Calculated properties

1. diamond cubic Si (space group Fd-3m), Al on Si's site next to In on Si's site, in its lowest form at each charge: DFT (r2SCAN) relaxation volume in charge state -1 with the Fermi level at the valence band maximum 16.5 Å^3, relaxation volume (charge state -1, electron reservoir at the CBM) 19.4 Å^3, linear strain dependence of the formation energy under in-plane biaxial tension on (001), defect charge -1, Fermi level pinned at the valence band edge -127 meV/%, lowest slope of formation energy vs. tensile strain among defect orientations, uniaxial stress along [110], charge -1, Fermi level at the valence band maximum -88 meV/%, maximum strain derivative of the defect formation energy over orientations, uniaxial tension along [110], charge state -1, Fermi level at the VBM -30 meV/%
2. gaseous Mo(cod), name: (1,5-cyclooctadiene)molybdenum: PBE0-D3(BJ)//ωB97X-D3(BJ) (remark: not checked against measurements; a ground state's spin is unsure) adiabatic ionisation energy 6.16 eV, adiabatic electron affinity 0.49 eV, anion VDE 0.46 eV
3. the gas-phase dissociative electron attachment e⁻ + Mg(OH)(OMe) → Mg(OMe)⁻ + OH: PBE0-D3(BJ)//ωB97X-D3(BJ) (remark: not checked against measurements) thermochemical threshold at 0 K 3.21 eV
4. amorphous SiO2 surface with an OH density of 4.1 nm⁻², reaction O-H* + InMe3 → O-InMe2* + CH4 (InMe3 = trimethylindium) at a full inhibitor layer of (dimethylamino)trimethylsilane (bound by SiMe3(NMe2) + H* → SiC3H9* + C2H7N; 2.8 per nm²), cell footprint 1.45 nm², gas pressure set to 10 Pa: transition-state theory on ωB97M-V//r2SCAN+rVV10 (remark: not checked against measurements; one patch of a glass that a learned potential made; the slab has a lower form; with estimated vibrations) log10 of the site-normalized net reaction rate in s⁻¹ at 150 °C, with competing channels neglected -11.0, log10 of the site-normalized net reaction rate in s⁻¹ at 250 °C, with competing channels neglected -9.4, log10 of the site-normalized net reaction rate in s⁻¹ at 350 °C, with competing channels neglected -8.3
5. reaction Ru(cymene)(chd)(g) + 32 O3(g) → Ru(s) + 16 CO2(g) + 11 H2(g) + 32 O2(g), chd: 1,3-cyclohexadiene, cymene: p-cymene: CCSD(T) with measured sublimation enthalpies ΔH_298K for the reaction -114.20 eV
6. cubic indium oxide, Y_In, 24d Wyckoff site with 6 oxygen neighbors, average site–O distance 2.19 Å: DFT (r2SCAN) QTAIM charge of the Y atom with the defect in the 0 charge state 2.24 e
7. 180° (100) domain wall of tetragonal PbTiO3, at +2% biaxial strain perpendicular to the polar axis: r2SCAN+rVV10 (remark: not checked against measurements; the domains themselves are metastable; the cell's two walls may interact; a lower form on the path isn't counted) E_DW 107.1 mJ/m²
8. 4H-silicon carbide, P_Si-H_i pair, at a hexagonal (h) Si lattice site, total spin moment 1 μB in the +1 charge state and 0 μB in the 0 charge state, a metastable rather than ground state in the +1 charge state: DD-r2SCAN + one-dimensional multiphonon theory with HSE06 coupling (remark: one charge is never the lowest (negative U); such values missed their lab check badly, and real capture can be far faster) σ_p(T = 300 K) for direct multiphonon capture of a hole at a defect of charge 0 9.3e-16 cm²
9. Mo((CH3)3CN)2(HN(CH3)2)N adsorbed on Mo/N-terminated β-Mo2N(001): optB88-vdW//rev-vdW-DF2 (remark: the same calculation in rev-vdW-DF2 missed its lab check; the program warned about an electronic state) E_form using solid Mo and CH4, NH3 and H2 gases as references 4.12 eV
10. amorphous Al2O3 with 7.2 OH per nm², reaction acetone → C3H5O* + H* (as an enolate), 1.11 nm² cell: r2SCAN+rVV10 (remark: one patch of a glass that a learned potential made; other bonds change too; the slab has a lower form) partial charge of the reacting Al atom at the transition state from Bader analysis 2.60 e, partial charge of the reacting C atom at the transition state from Bader analysis -0.20 e, partial charge of the reacting H atom at the transition state from Bader analysis 0.47 e
11. baddeleyite-type hafnium oxide, Sr_Hf, spin state with total moment 1 μB for defect charge -1 and 0 μB for defect charge -2: DD-r2SCAN (remark: one charge is never the lowest (negative U); from an extrapolated curve; such barriers missed their lab check, and real ones can be far lower) Marcus barrier height for electron trapping at the defect with charge -1 1.98 eV
12. dissociative electron attachment to gas-phase SiCl2 yielding Cl⁻ and SiCl: r2SCAN-D4//ωB97X-D3(BJ) (remark: not checked against measurements) thermochemical threshold at 0 K 0.86 eV
13. AgTe3 (space group Im-3m), geometry optimized at the r²SCAN level: LAK + Boltzmann transport with a constant mean free path (remark: the same calculation in r2SCAN missed its lab check; without dispersion, so weakly bound layers or chains may lie too far apart; the lattice has imaginary phonons at 295 K in one or more functionals) Hall carrier density at 295 K from the absolute value of the average Hall coefficient 4.65 ×10²² cm⁻³, μ_H/λ at 295 K (mean free path λ in nm) 1.09 cm²/Vs
14. wurtzite Al0.83Sc0.17N doped with 8.33% In on the cation sites, zero external stress, random alloy modelled by one Al36Sc8In4N48 SQS, no domain walls: hybrid DFT (HSE06) (remark: not checked against measurements) elastic constant C11 335 GPa, elastic constant C12 143 GPa, elastic constant C13 122 GPa, elastic constant C33 283 GPa, elastic constant C44 102 GPa
15. FeB-type titanium monosilicide (space group Pnma): DFT (PBEsol) (remark: not checked against measurements) total Fermi surface area, summed over both spins 10.2 Å⁻², mean Fermi velocity v_F 3.76 ×10⁵ m/s, N(E_F) 0.252 states/(eV atom)
16. 4H-silver (space group P63/mmc), geometry optimized at the r²SCAN level: DFT (r2SCAN) mean Fermi velocity v_F 14.7 ×10⁵ m/s